compound	symmetry	case	method	remark	result
Cl-passivated Si(100)-2×1 with each dimer atom bonded to one Cl	-	reaction SiHCl3 → SiHCl2* + Cl* (opening one of the surface's Si-Si bonds), 1.18 nm² cell, gas at 10 Pa	transition-state theory on rev-vdW-DF2//r²SCAN+rVV10	this method missed its lab check on sticking probabilities; a higher saddle may lie on the way; an unconfirmed saddle; with estimated vibrations	log10 of the surface reaction rate constant relative to the adsorbed state, k in s⁻¹, T = 250 °C -18.2
TiN(001)/a-HfO₂/TiN(001) (+5.2 O/nm²)	-	La on Hf's site (2.9 Å into the amorphous HfO2 from the electrode's outer plane; nearest its centre are La at 0.0 Å, O at 2.3 Å and O at 2.3 Å) in a stack	PBEsol on r²SCAN geometries	atoms' shifts narrowly missed their lab check; one small model of the interface; the stack has a lower, rebuilt form; includes a wider rearrangement of the stack; atoms move off their sites	defect-induced initial-state O 1s binding-energy shift for one atom 2.6 Å from the defect center (higher-valued of 2 site types at that distance) 0.14 eV; defect-induced initial-state ΔEB(N 1s) for one atom at a distance of 3.0 Å from the defect center -0.08 eV; defect-induced initial-state ΔEB(O 1s) for one atom at a distance of 3.0 Å from the defect center 0.64 eV; defect-induced initial-state ΔEB(Ti 2p) for one atom at a distance of 3.4 Å from the defect center -0.62 eV; defect-induced initial-state ΔEB(Hf 4f) for one atom at a distance of 3.4 Å from the defect center 0.11 eV; defect-induced initial-state ΔEB(O 1s) for one atom at a distance of 3.4 Å from the defect center 0.06 eV
free-standing (101) slab of polar orthorhombic (Pca21) HfO₂ with 8 cation layers	-	polar axis c, with 1 × (O replaced by N on the positive face and O replaced by F on the negative face) per 36 Å² cell	HSE06 on r²SCAN+rVV10 geometries	this method missed its lab check; the k-mesh can miss a band edge	ionisation energy from the bulk band edge (polarisation's positive face) 7.59 eV; depth of the bulk valence band maximum below the vacuum level of the negative polar face 8.31 eV
reaction of the SiO₂ model cluster Si(OH)₂F-OSi(OH)₃ with HF₂⁻ and NH₄⁺ in water that breaks the Si–O bond	-	3 further explicit waters, etchant at 1 mol/L, its parts already together, associative path	ωB97M-V/SMD//B3LYP-D4	this method missed its lab check; in ωB97M-V/SMD it lies below a neighboring minimum, so is no barrier from that side	free energy of the second transition state (2 hydrogen transfers) with respect to the isolated reactants at 25 °C 39.0 kJ/mol
OH-terminated α-cristobalite SiO₂(101) bearing 4.9 single Si–OH groups per square nanometer	-	Hf atom (in C3H11HfO6Ti; bonded to 4 O, and to 2 O of the surface) of the adsorbed product of the step Hf-O-H* + Ti(OMe)4 → Hf-O-Ti(OMe)3* + MeOH (earlier: HfCl4 binds at O-H and loses Cl as HCl, then H2O replaces the grafted group's Cl with OH, releasing HCl (three times)), coverage 0.61 per nm²	r²SCAN ΔSCF on r²SCAN+rVV10 geometries	not checked against measurements; the product may have lower forms; less sure for a transition metal in a compound	Hf 4f7/2 CLS relative to Hf coordinated to 4 Cl in an isolated HfCl₄ molecule -1.80 eV; Hf 4f7/2 initial-state shift vs. Hf bound to 4 Cl in HfCl₄(g) -1.42 eV; final-state component ΔE_final of the Hf 4f7/2 shift from Hf bonded to 4 Cl in HfCl₄ gas -0.38 eV
unsupported orthorhombic GeO₂(100) film (α-PbO₂ type, Pbcn, 5 cation layers)	-	indexed on a 4.3 × 5.3 × 4.8 Å cell, bare	r²SCAN on r²SCAN+rVV10 geometries	not checked against measurements	surface formation energy (mean of both faces) 1.8 J/m2; total energy minus that of the bulk rutile (P42/mnm) phase 684.4 meV per cation; excess energy of the underlying bulk polymorph over bulk rutile (P42/mnm) 108.8 meV per cation; size of the vacuum-level shift from one face to the other 0.01 eV
clean AlN(101̄0) surface	-	C atom (bonded to 3 H and N; one of 2 alike) of intact adsorbed HNMe2, coverage 1.08 per nm²	r²SCAN+rVV10	-	C–H bond length 1.09 Å; C–N bond length 1.47 Å; vertical offset Δz from the highest non-H atom of the pre-adsorption surface 2.5 Å
anatase titanium dioxide	I4₁/amd, #141	Ni_Ti, in its lowest form at each charge	r2SCAN	not checked against measurements	trap level Et − Ev (-/2-) 1.28 eV; pressure coefficient of ε(-1/-2) − EV 24 meV/GPa; shift per unit pressure of the (-1/-2) trap depth measured from the conduction band edge, EC − ET -27 meV/GPa
IGZO (InGaZnO₄)	P2/m, #10	(V_O + V_In) complex, with its cations ordered, on the In site with 6 O neighbours at a mean 2.19 Å and the O site with 3 In + 1 Zn neighbours at a mean 2.12 Å, net spin 1 μB at charge +2 and 2 μB at charge +1, in a metastable form at charge +1	r2SCAN	one charge is never the lowest (negative U); a lower electronic state was found; one charge would lose its carrier to a band; such energies were too low in their lab check	vertical optical transition energy for electron ionization at q = +1 0.69 eV; vertical transition energy for radiative hole capture, initial charge state +1 1.10 eV
H-transfer step from adsorbed CH₂NH₂ to the Cu(111) surface, CH₂NH₂* → CH₂NH* + H*	-	-	optB88-vdW//rev-vdW-DF2	the same calculation in rev-vdW-DF2 missed its lab check	Ea from the adsorbed reactant 1.16 eV
orthorhombic HfO₂(100) slab supported on non-crystalline SiO₂	-	Si atom (bonded to 4 O at 1.60 to 1.63 Å; 0.6 Å into the amorphous SiO2 from the interface) in a stack	HSE06	one small model of the interface	Si IAO charge (ground state) 1.75 e
substitutional fluorine impurity (F_O) in amorphous In-Ga-Zn-O of composition In:Ga:Zn = 1:3:6	-	at an O site originally bonded to Ga at 1.83 Å, Zn at 2.04 Å, In at 2.13 Å	r2SCAN	a learned potential made the glass; not checked against measurements; one site in one model	O-vacancy filling reaction energy vs. ½F₂ (q_empty = 0, q_filled = +1, EF at CBM, favorable below zero) -4.77 eV; O-vacancy filling reaction energy vs. ½F₂ (q_empty = +2, q_filled = +1, EF at CBM, favorable below zero) -4.39 eV
Si-H cleavage by OH⁻(aq) in SiH(SiH₃)₂-H (cluster model for Si)	-	4 further explicit waters, etchant at 1 mol/L, associative path	ωB97M-V/C-PCM//B3LYP-D4	this method missed its lab check	Gibbs free energy of activation ΔG‡ at 25 °C for the greatest climb from the reactants or any previously reached minimum 69.0 kJ/mol; log₁₀(k_TST/s⁻¹) per bond (25 °C, [etchant] = 1 M) 0.7
Nb adatom on Nb(1 ML)/Ta(110), pseudomorphic	-	-	transition-state theory on r²SCAN+rVV10	not checked against measurements; functionals disagree on its spin; the added element's arrangement is assumed	single-path hopping rate in the most favorable direction at 25 °C 2.7e+07 s⁻¹; single-path hopping rate in the most favorable direction at 100 °C 2.5e+08 s⁻¹; single-path hopping rate in the most favorable direction at 250 °C 3.3e+09 s⁻¹; single-path hopping rate in the most favorable direction at 400 °C 1.4e+10 s⁻¹
reaction MoO(EtCp)* → Mo(EtCp)* + O* on Mo(110)	-	-	optB88-vdW//rev-vdW-DF2	this method puts whole depositions too far uphill	reaction energy with each species adsorbed separately 0.07 eV
gaseous bis(cyclopentadienyl)osmium (OsCp2)	-	Os atom (bonded to 10 C), isolated molecule	PBEsol ΔSCF on r²SCAN+rVV10 geometries	its lab check passed, but lacked some of these elements; its calibration, in a metal, may not carry over; less sure for a transition metal in a compound	Os 4f7/2 core ionization energy (vacuum-level reference, calibrated using one measured peak) 56.00 eV